Calculated properties

We ran PBEsol on rescaled r²SCAN geometries on a freestanding 0.89 nm thick membrane with (111) surface orientation, made of iridium [Fm-3m, No. 225] (4 atomic layers) (remark: this method missed its lab check on elements' work functions) and found that its work function is 5.66 eV.
We ran rev-vdW-DF2 on an adlayer of Cp on W(110) (1.78 nm² cell) and found that its work function (0.6 per nm²) is 4.59 eV, its mean Bader charge per adsorbate (0.6 per nm²) is -0.98 e, its work function (1.1 per nm²) is 4.13 eV, its mean Bader charge per adsorbate (1.1 per nm²) is -1.07 e, its work function (1.7 per nm²) is 3.84 eV and its mean Bader charge per adsorbate (1.7 per nm²) is -1.12 e.
When CH* on Ni(111) (0.85 nm² cell) is calculated with rev-vdW-DF2, the work function (9.4 per nm²) is 4.04 eV, the mean Bader charge per adsorbate (9.4 per nm²) is -0.38 e, the work function (10.6 per nm²) is 3.92 eV, the mean Bader charge per adsorbate (10.6 per nm²) is -0.36 e, the work function (11.8 per nm²) is 3.81 eV and the mean Bader charge per adsorbate (11.8 per nm²) is -0.35 e.
We ran RPBE//r²SCAN+rVV10 on bare Ru(0001) following bromine adsorption, 4.0 × 10¹⁴ cm⁻² Br added (0.76 nm² cell) (remark: r2SCAN+rVV10 missed its lab check on level shifts) and found that its work function is 4.42 eV and its change in work function from the unmodified surface is -0.37 eV.
We ran rev-vdW-DF2 on C/C49-TiSi<sub>2</sub>(021) (atomic adlayer, Si-terminated substrate, a < c < b) (1.36 nm² cell) (remark: lies above a mixture of thinner and denser layers in rev-vdW-DF2) and found that its work function (4.4 per nm²) is 4.75 eV and its mean Bader charge per adsorbate (4.4 per nm²) is -2.20 e.
We ran RPBE on rescaled r²SCAN geometries on a free-standing 1.1 nm thick (100) film of Mo [Im-3m] (7 atomic layers, with 10.1 F atoms/nm² adsorbed in an ordered layer on the top face) (remark: this method missed its lab check on elements' work functions) and found that its work function (mean of the top and bottom faces) is 4.52 eV.
We ran PBEsol on rescaled r²SCAN geometries on a free-standing [110] nanowire (d = 0.63 nm) of columbium [Im-3m, No. 229] (8 atoms per repeat) (remark: this method missed its lab check on elements' work functions) and found that its work function is 3.72 eV.
When Zn adatom overlayer on Cu(111) (0.9 nm² cell) is calculated with rev-vdW-DF2, the work function (1.1 per nm²) is 4.60 eV, the mean Bader charge per adsorbate (1.1 per nm²) is 0.19 e, the work function (17.7 per nm²) is 4.67 eV and the mean Bader charge per adsorbate (17.7 per nm²) is 0.05 e.
When initially bare Al(111), after adsorbing 21.8 O per nm² (0.83 nm² cell) is calculated with rev-vdW-DF2//r²SCAN+rVV10 (remark: a rebuilt layer, which a real surface needn't reach; r2SCAN+rVV10 missed its lab check on level shifts), the work function is 4.70 eV and the change in work function from the unmodified surface is 0.46 eV.
When an adlayer of CH<sub>3</sub>O on Al-terminated γ-TiAl(110) (1.37 nm² cell) is calculated with rev-vdW-DF2 (remark: the surface itself rearranges), the work function (7.3 per nm²) is 2.63 eV and the mean Bader charge per adsorbate (7.3 per nm²) is -0.93 e.
We ran rev-vdW-DF2 on an adsorbed layer of SiF on Si-terminated NbSi<sub>2</sub>(10-12) (1.53 nm² cell) (remark: the surface itself rearranges; at best metastable in rev-vdW-DF2) and found that its work function (11.7 per nm²) is 6.46 eV, its mean Bader charge per adsorbate (11.7 per nm²) is -0.06 e, its work function (13.0 per nm²) is 6.37 eV and its mean Bader charge per adsorbate (13.0 per nm²) is -0.07 e.
When an atomic carbon adsorbate layer on the Sc/Si-terminated ScSi(010) slab (bulk cell with c < a < b) (1.16 nm² cell) is calculated with rev-vdW-DF2 (remark: the surface itself rearranges), the work function (12.0 per nm²) is 3.71 eV and the mean Bader charge per adsorbate (12.0 per nm²) is -2.38 e.
When atomic iodine adsorbed as a layer on Si-terminated tetragonal WSi<sub>2</sub>(112) (1.24 nm² cell) is calculated with rev-vdW-DF2 (remark: the surface itself rearranges), the work function (8.0 per nm²) is 4.88 eV, the mean Bader charge per adsorbate (8.0 per nm²) is -0.35 e, the work function (8.8 per nm²) is 4.85 eV, the mean Bader charge per adsorbate (8.8 per nm²) is -0.32 e, the work function (9.6 per nm²) is 4.68 eV and the mean Bader charge per adsorbate (9.6 per nm²) is -0.32 e.
We ran RPBE on rescaled r²SCAN geometries on a freestanding 0.68 nm thick membrane with (110) surface orientation, made of moly disilicide [I4/mmm, No. 139] (3 atomic layers, with 5.6 N atoms/nm² adsorbed in an ordered layer on the top face) (remark: this method missed its lab check on elements' work functions) and found that its work function (mean of the top and bottom faces) is 4.49 eV.
When an adlayer of EtCp on Ni-terminated δ-Ni2Si(100) (axes b < a < c) (1.57 nm² cell) is calculated with rev-vdW-DF2, the work function (2.5 per nm²) is 4.04 eV, the mean Bader charge per adsorbate (2.5 per nm²) is -0.32 e, the work function (3.8 per nm²) is 4.01 eV and the mean Bader charge per adsorbate (3.8 per nm²) is -0.35 e.
We ran r2SCAN on a freestanding 0.99 nm thick membrane with (0001) surface orientation, made of tungsten monocarbide [P-6m2, No. 187] (7 atomic layers, both faces W-terminated) (remark: this method missed its lab check on elements' work functions) and found that its work function is 5.08 eV.
When one Mn atom on a perfect, vacancy-free 1T-TiS<sub>2</sub> ML sheet (freestanding) (where it lands, in a periodic sheet of 48 atoms) is calculated with r²SCAN+rVV10, the work function (on the atom's side) is 5.11 eV.
We ran rev-vdW-DF2 on an adlayer of SiH on Si-terminated CoSi2(111) (1.12 nm² cell) and found that its work function (0.9 per nm²) is 4.94 eV, its mean Bader charge per adsorbate (0.9 per nm²) is 0.26 e, its work function (2.7 per nm²) is 4.56 eV, its mean Bader charge per adsorbate (2.7 per nm²) is 0.08 e, its work function (5.4 per nm²) is 4.50 eV and its mean Bader charge per adsorbate (5.4 per nm²) is 0.06 e.
We ran rev-vdW-DF2 on an adlayer of MoCp on Mo/N-terminated β-Mo2N(001) (1.08 nm² cell) (remark: lies above a mixture of thinner and denser layers in rev-vdW-DF2) and found that its work function (1.9 per nm²) is 3.69 eV and its mean Bader charge per adsorbate (1.9 per nm²) is 0.06 e.
When an adlayer of AlCl on Al/Ni-terminated NiAl(110) (0.94 nm² cell) is calculated with rev-vdW-DF2 (remark: lies above a mixture of thinner and denser layers in rev-vdW-DF2), the work function (3.2 per nm²) is 5.57 eV, the mean Bader charge per adsorbate (3.2 per nm²) is 0.75 e, the work function (4.3 per nm²) is 5.69 eV, the mean Bader charge per adsorbate (4.3 per nm²) is 0.79 e, the work function (5.3 per nm²) is 4.72 eV and the mean Bader charge per adsorbate (5.3 per nm²) is 0.82 e.
When a free-standing 0.61 nm diameter [2-1-10] nanowire of TaN [P-6m2] (8 atoms per repeat, as Ta4N4) is calculated with r2SCAN (remark: this method missed its lab check on elements' work functions; magnetic here, unlike the bulk, perhaps spuriously), the work function is 4.26 eV.
We ran rev-vdW-DF2 on cyclopentadienyl adsorbates on the Ni/Si-terminated NiSi(111) surface (1.54 nm² cell) and found that its work function (2.6 per nm²) is 3.59 eV and its mean Bader charge per adsorbate (2.6 per nm²) is -1.79 e.
When CHC adsorbed on Al/Ru-terminated RuAl(110) (1.01 nm² cell) is calculated with rev-vdW-DF2, the work function (3.9 per nm²) is 4.75 eV, the mean Bader charge per adsorbate (3.9 per nm²) is -1.46 e, the work function (4.9 per nm²) is 4.58 eV, the mean Bader charge per adsorbate (4.9 per nm²) is -1.23 e, the work function (5.9 per nm²) is 4.38 eV and the mean Bader charge per adsorbate (5.9 per nm²) is -1.06 e.